Simulation summary

At the r2SCAN+rVV10 shifted to the HSE06 gap level, Cs4SmTb3Se8 (R-3m) shows a long-wavelength index of refraction of 2.29, an ε_inf of 5.26, a refractive index n (λ = 589 nm) of 2.45, a zero-frequency electronic birefringence Δn(0) of 0.077, a birefringence Δn at 589 nm of 0.111 and a threshold energy for direct absorption of 1 per micrometer of 3.19 eV.
According to r2SCAN+rVV10, C₁₁H₁₈O₄ (P2₁, monoclinic) has a m*_h,b of 8.0 m0, a m_h* (13° from a) of 12 m0 and an effective mass of holes at 13° to the ab-plane normal of 38 m0.
At the r²SCAN level, Pt₃Cu₃In₂ (Pmmm, orthorhombic) shows a ρ × λ (worst axis) of 19.2 ×10⁻¹⁶ Ω m².
At the r²SCAN level, La3IrIn (P21/m) (remark: metallic, and in good metals electrons carry most of the heat) shows a bulk modulus divided by modulus of rigidity of 2.86, a longitudinal elastic wave velocity (v_l) of 2.82 km s⁻¹, a transverse sound velocity of 1.38 km s⁻¹, an average sound velocity of 1.55 km s⁻¹, a Debye temperature θ_D of 146 K and a lower limit of lattice thermal conductivity of 0.31 W m-1 K-1.
At the r²SCAN level, Nb₆FeIr (Pm3̄, cubic) shows a ħω_p of 3.13 eV, a v_F,rms of 2.66 ×10⁵ m/s and a ρ·λ of 14.6 ×10⁻¹⁶ Ω m².
According to r²SCAN, Ba₃Ti₂O₇ (I4/mmm, tetragonal) has a titanium electric field gradient (V_zz) of -2.39 ×10²¹ V/m², an asymmetry parameter of the electric field gradient at Ti of 0.00, an unsigned quadrupole coupling constant (QCC) of Ti of 14.3 MHz and a frequency of the uppermost Ti NQR line of 3.06 MHz.
At the r²SCAN level, CaYAu₅Ga₂ (P4/mmm, tetragonal) shows an average Bader volume of Ca of 12.1 Å^3, an average Bader volume of Y of 16.7 Å^3, an average Bader volume of Au of 23.5 Å^3 and an average Bader volume of Ga of 15.7 Å^3.
According to r²SCAN, Mn₇PtN₂ (P4/mmm, tetragonal) has a mean atomic volume of 13 Å³/atom.
At the r²SCAN level, La₂YAu₂ (P4/mbm, tetragonal) shows an elastic stiffness C11 of 79.4 GPa, an elastic stiffness C12 of 65.3 GPa, an elastic stiffness C13 of 50.9 GPa, an elastic stiffness C33 of 90.1 GPa, an elastic stiffness C44 of 19.9 GPa and an elastic stiffness C66 of 22.1 GPa.
According to r²SCAN, Sr₂IrIn₂ (C2/m, monoclinic) has a reflectivity (450 nm) of 51 %, a reflectivity (550 nm) of 53 %, a reflectivity (633 nm) of 51 % and a reflectivity (650 nm) of 51 %.
At the r²SCAN level, PbAlTeO6 (P-31c) shows a C_abs/V of a small sphere in water (400–700 nm) of 11 μm²/μm³ and a C_abs/V of a small sphere in water (700–1350 nm) of 10 μm²/μm³.
At the r²SCAN level, Zn₄Ta₂O₉ (P3̄c1, trigonal) shows a conduction-band effective mass of 0.57 m0.